Simulation summary

[r2SCAN+rVV10] PuAg₃Cl₈ in C2/m: resistivity times mean free path along worst axis = 213 ×10⁻¹⁶ Ω m², spin polarisation of current = 100 %
[r2SCAN+rVV10] IrY₄Cl₅ in C2/m: resistivity times mean free path along worst axis = 187 ×10⁻¹⁶ Ω m², spin polarisation of current = -3 %